First-principles data

Formula & Space group & Functional & Result \\
\hline
BiPtAlSe4 & Pnma & r²SCAN+rVV10 & ρ 6.90 g cm⁻³; energy relative to competing phases 51 meV per atom; cohesive energy 3.91 eV atom⁻¹ \\
Mo$_7$C$_2$ & P2$_1$ & r²SCAN & ρ 9.43 g cm⁻³; energy relative to competing phases 138 meV per atom; cohesive energy 6.02 eV atom⁻¹; Fermi-level density of states 0.59 per eV per atom \\
LaMnHfO5 & C2 & r²SCAN+U & ρ 7.79 g cm⁻³; energy relative to competing phases 68 meV per atom; Fermi-level density of states 0.04 per eV per atom \\
Cu2Ge2MoTe5 & P312 & r²SCAN+rVV10 & ρ 6.28 g cm⁻³; energy relative to competing phases 99 meV per atom; cohesive energy 3.55 eV atom⁻¹; Fermi-level density of states 0.03 per eV per atom \\